DFT results

r2SCAN run on BaCr2Te4 [R-3m] finished: volume = 30.6 Å3/atom
r2SCAN run on Fe5 Nb2 Zr1 [No. 166] finished: volume = 14.5 Å3/atom